DFT results

Task: estimate the r²SCAN+SOC result for electron transport in barium zinc platinum oxide (Ba3ZnPtO6) [R-3c] (remark: The electrons are so heavy that they may hop rather than move in bands, which the calculation assumes).
Answer: Seebeck coefficient at 600 K (doping 1e+18 per cm³) -836 μV/K, Seebeck coefficient at 600 K (doping 1e+19 per cm³) -638 μV/K, Seebeck coefficient at 600 K (doping 1e+20 per cm³) -440 μV/K and Seebeck coefficient at 600 K (doping 1e+21 per cm³) -242 μV/K

Q: What does r²SCAN+SOC give for hole transport in Mg2Te3O8 [C2/c]?
A: The Seebeck coefficient at 600 K (doping 1e+18 per cm³) is 732 μV/K, the Seebeck coefficient at 600 K (doping 1e+19 per cm³) is 534 μV/K, the Seebeck coefficient at 600 K (doping 1e+20 per cm³) is 336 μV/K and the Seebeck coefficient at 600 K (doping 1e+21 per cm³) is 143 μV/K.

Q: What does HSE06+SOC give for holes in AlPS4 [I222]?
A: The Seebeck coefficient at 600 K (doping 1e+18 per cm³) is 724 μV/K, the Seebeck coefficient at 600 K (doping 1e+19 per cm³) is 525 μV/K, the Seebeck coefficient at 600 K (doping 1e+20 per cm³) is 329 μV/K and the Seebeck coefficient at 600 K (doping 1e+21 per cm³) is 142 μV/K.

Task: estimate the r²SCAN+SOC result for hole transport in B20 RhGe [P213] (remark: The undoped crystal's own electrons and holes change the coefficient by 10 μV/K or more up to 10²¹ per cm³ at 300 K, up to 10²¹ at 600 K and up to 10²¹ at 900 K, and the second set's often at heavier doping and lower temperature too. Those values hang on the overlap, and on giving electrons and holes the same relaxation time. HSE06 gives these bands no gap).
Answer: Seebeck coefficient at 600 K (doping 1e+18 per cm³) 29 μV/K, Seebeck coefficient at 600 K (doping 1e+19 per cm³) 30 μV/K, Seebeck coefficient at 600 K (doping 1e+20 per cm³) 33 μV/K and Seebeck coefficient at 600 K (doping 1e+21 per cm³) 52 μV/K

Q: What does HSE06+SOC give for electron transport in strontium copper fluoride (SrCu2F8) [I422] (remark: The electrons are so heavy that they may hop rather than move in bands, which the calculation assumes)?
A: The Seebeck coefficient at 600 K (doping 1e+18 per cm³) is -806 μV/K, the Seebeck coefficient at 600 K (doping 1e+19 per cm³) is -608 μV/K, the Seebeck coefficient at 600 K (doping 1e+20 per cm³) is -410 μV/K and the Seebeck coefficient at 600 K (doping 1e+21 per cm³) is -212 μV/K.

Q: What does r²SCAN+SOC give for holes in CsTbS2 [R-3m]?
A: The Seebeck coefficient at 600 K (doping 1e+18 per cm³) is 668 μV/K, the Seebeck coefficient at 600 K (doping 1e+19 per cm³) is 471 μV/K, the Seebeck coefficient at 600 K (doping 1e+20 per cm³) is 283 μV/K and the Seebeck coefficient at 600 K (doping 1e+21 per cm³) is 142 μV/K.

Task: estimate the HSE06+SOC result for electron transport in CsZn2HP2O8 [Cmce].
Answer: Seebeck coefficient at 600 K (doping 1e+18 per cm³) -495 μV/K, Seebeck coefficient at 600 K (doping 1e+19 per cm³) -300 μV/K and Seebeck coefficient at 600 K (doping 1e+20 per cm³) -125 μV/K

Task: estimate the r²SCAN+SOC result for electron transport in zinc beryllium telluride (Zn3BeTe4) [P-43m].
Answer: Seebeck coefficient at 600 K (doping 1e+18 per cm³) -595 μV/K, Seebeck coefficient at 600 K (doping 1e+19 per cm³) -398 μV/K, Seebeck coefficient at 600 K (doping 1e+20 per cm³) -217 μV/K and Seebeck coefficient at 600 K (doping 1e+21 per cm³) -94 μV/K